Computed values

| crystal | case | method | mean bond length from W to Cl [Å] | mean bond length from W to oxo [Å] | mean bond length from W to hydroxide [Å] | mean bond length from W to water [Å] | number of hydrogen bonds donated to the outer waters | number of hydrogen bonds accepted from the outer waters |
|---|---|---|---|---|---|---|---|---|
| [WOCl<sub>2</sub>(OH)(H<sub>2</sub>O)<sub>2</sub>]⁰(aq) | doublet state, octahedral geometry | B3LYP-D4/C-PCM with 12 explicit outer waters | 2.426 | 1.716 | 1.951 | 2.197 | 5 | 2 |